DFT results

Calculations on cubic Co7Si6Ti4 [Im-3m] with r2SCAN meta-GGA yield a volume of 12.1 Å³/atom.